Simulation summary

Crystal & System & Method & Remark & Molecular adsorption energy, E(surface + molecule) − E(surface) − E(molecule) [eV] \\
\hline
amorphous HfO$_2$ film surface with an areal OH density of 6.7/nm² & HfCl4 adsorbed on a full inhibitor layer of butanoic acid (bound by nPrCOOH + OH* → C4H7O2* + H2O; 5.0 per nm²), 1.19 nm² of surface per supercell & rev-vdW-DF2//r2SCAN+rVV10 & not checked against measurements; one patch of a glass that a learned potential made & -0.41 \\
TiN(100) (clean surface) & Co(CO)3(NO) adsorbed on a full inhibitor layer of butanethiol (bound by BuSH → C4H9S* + ½ H2; 5.6 per nm²), 1.78 nm² of surface per supercell & optB88-vdW//r2SCAN+rVV10 & not checked against measurements; its electronic state is in doubt; the reference layer relaxed to a lower form & -0.36 \\
bare Ru(0001) & bis(ethylcyclopentadienyl)ruthenium adsorbed on a full inhibitor layer of FC6H4NH2 (bound by FC6H4NH2 → C6H5NF* + ½ H2; 2.5 per nm²), 1.57 nm² cell & rev-vdW-DF2//r2SCAN+rVV10 & not checked against measurements & -0.75 \\
clean molybdenum (110) surface & MoO2Cl2 adsorbed on a full inhibitor layer of benzoic acid (bound by PhCOOH → C7H5O2* + ½ H2; 2.0 per nm²), less one molecule per cell,, 1.54 nm² of surface per supercell & r2SCAN+rVV10 & not checked against measurements & -5.67 \\